First-principles data

r²SCAN+rVV10 on r²SCAN geometries predicts that cleavage through a sheet of Re on Al sites in the (111) plane of Al (Fm-3m) (3.63 Re per nm² or 1 per 4 primitive cells of the plane, neutral cell, cut between atomic planes 2.30 Å apart) (remark: the same calculation in r2SCAN missed its lab check) has a change in relaxed ideal work of fracture per Re atom (energy at the new surface minus that in the bulk, negative if embrittling) of 0.69 eV and a relative change in relaxed work of separation with respect to the pure crystal of 18.2 %.